Task: estimate the DFT (PBEsol) result for a Cu4ScP2(11-20) slab (R-3m, no. 166) (5.9 Å thick).
Answer: mean density of states in a window of roughly ±0.2 eV centred on EF 0.436 states/eV per atom

Q: What does r2SCAN meta-GGA give for Rb2Cs2OAt2 (I4/mmm, no. 139)?
A: The E_f is -1.55 eV per atom.

Task: estimate the r2SCAN+rVV10 result for In at the Ag position in AgNCO (P21/m, no. 11) (1-in-8 replacement) (remark: doubtful: it includes the strain energy of another functional's geometry).
Answer: substitutional energy -0.29 eV

Task: estimate the HSE06 hybrid DFT result for Zn2HgS2Se (P3m1, no. 156).
Answer: calculated band gap Eg 1.57 eV

Task: estimate the DFT-LDA result for an Al5Ru6Mo(001) slab (Immm, no. 71) (6.3 Å thick).
Answer: work function 4.76 eV

Q: What does r2SCAN meta-GGA give for Ni at the Co position in PtCo2Y5 (Fmmm, no. 69) (1-in-8 replacement) (remark: doubtful: it includes the strain energy of another functional's geometry)?
A: The substitutional energy is -0.56 eV.

Q: What does HSE06 hybrid DFT give for a Mo3Nb2Ti(101) slab (P4/mmm, no. 123) (12.0 Å thick)?
A: The work function is 3.58 eV.

Q: What does DFT (PBEsol) give for PtF3 (P321, no. 150)?
A: The mean atomic volume is 15.7 Å^3/atom.

Q: What does PET-MAD-S 1.6 (machine-learned potential) give for YIr2P2 (P4/nmm)?
A: The Hill shear modulus is 72.74 GPa, the Hill Young's modulus EH is 191.8 GPa, the elastic stiffness constant C11 is 246.3 GPa, the elastic stiffness constant C12 is 131.8 GPa, the elastic stiffness constant C13 is 137.8 GPa and the elastic stiffness constant C33 is 278.7 GPa.

Q: What does r2SCAN meta-GGA give for Zn at the Cu position (5-fold site) in SnCu2LaSb (Cmme, no. 67) (1-in-12 replacement)?
A: The mean density of states in a window of roughly ±0.4 eV centred on EF is 0.227 states/eV per atom.

Q: What does PET-OMAD-S (machine-learned potential) give for Ti5ZnSb2 (I4/mcm)?
A: The elastic stiffness constant C44 is 41.71 GPa, the polycrystalline Poisson's ratio ν (Hill average) is 0.291, the polycrystalline longitudinal elastic wave velocity vl is 5.406 km/s, the aggregate shear-wave velocity VS is 2.935 km/s and the Debye temperature ΘD from the average sound velocity is 378.4 K.

Task: estimate the r2SCAN meta-GGA result for a Ti2CSb(11-20) slab (R-3m, no. 166) (8.0 Å thick).
Answer: E_surf 1.71 J m⁻²